Simulation summary

## In2ZrN2S2 in P-6m2
DFT-PBE results
density ρ: 5.382 g/cm³
mean nearest-neighbour distance: 2.427 Å
lattice parameter a: 3.586 Å
cell parameter along the c axis: 11.44 Å
average In-site bond length (6 nearest neighbors): 2.577 Å

## AlB5N6 in Amm2, no. 38, at 1 GPa
rev-vdW-DF2 results
theoretical band gap: 3.02 eV

## TiTaC2 in R-3m, +0.5% biaxial strain in the (0001) plane
DFT-PBEsol results
V/N: 10.5 A^3/atom

## ScInCu2O4 in P-3m1, no. 164, fixed Cu2InAlO4 cell
r2SCAN+D3(BJ) results
elastic stiffness coefficient c33: 548.5 GPa
elastic stiffness coefficient c44: 2.50 GPa
polycrystalline Poisson's ratio ν (Hill average): 0.433

## WTiO5 in I4mm, no. 107, at 10 GPa
DFT-PBE results
remark: doubtful
minimum first-shell distance around O: 1.782 Å

## MgKAs in P4/nmm, no. 129
PW91 results
V/N: 27.5 A^3/atom

## wurtzite SiGe, -1.2% (11-20) biaxial strain
Tersoff (force field) results
lowest zone-centre optic mode frequency (negative when imaginary): 123.7 cm⁻¹

## hexagonal VBaSe3 in P63/mmc, no. 194, +1% (0001) biaxial strain
DFT-PBEsol results
N(E) within ~0.2 eV of EF: 0.815 states/eV per atom
spin polarization P close to the Fermi level: 73.73 %

## Zn4S3Se in P3m1, +1.5% biaxial strain in the (11-20) plane
HSE06@PBE results
theoretical minimum direct band gap: 2.505 eV

## BaSrTi2O6 (BST50) in Pm, no. 6, +2.25% [010] uniaxial strain
rigid-ion Morse (force field) results
remark: doubtful
V/N: 12.5 A^3/atom

## GeSi2O6 in C222, no. 21, -2% (100) biaxial strain
DFT-r2SCAN results
theoretical minimum direct band gap: 5.306 eV

## WC2SiO8 in Pm, no. 6
PET-OMat-S (machine-learned potential) results
remark: without LO-TO splitting
highest Γ-point phonon frequency: 1930 cm⁻¹